Simulation summary

1. diamond cubic Si [Fd-3m], Cu on Si's site, charge +1, spin 1, about C3v symmetry, nucleus: Si with 4 Si at 2.36 Å, 7.7 Å from the atom with the most spin, mean of 6 alike: r2SCAN on HSE06 geometries (remark: the ground state is unsure) net spin on the atom (in its Voronoi cell) 0.013 electrons
2. 3C-carborundum [F-43m], V_Si-H_i, 3C polytype, charge -1, spin 1, about C3v symmetry, nucleus: Si with 4 C at 1.83 to 1.91 Å, 1.83 Å from the atom with the most spin, mean of 6 alike: r2SCAN on HSE06 geometries net spin on the atom (in its Voronoi cell) 0.006 electrons
3. monoclinic hafnium(IV) oxide, F_O-F_O, charge -1, spin 1/2, on the O site with 3 Hf at a mean 2.08 Å and the O site with 3 Hf at a mean 2.08 Å, about C1 symmetry, nucleus: Hf with 6 O at 2.03 to 2.39 Å and 1 F at 2.33 Å, 3.56 Å from the atom with the most spin: HSE06 net spin on the atom (in its Voronoi cell) -0.007 electrons, net s spin on the atom (in its PAW sphere) -0.001 electrons, net p spin on the atom (in its PAW sphere) -0.001 electrons, net d spin on the atom (in its PAW sphere) 0.003 electrons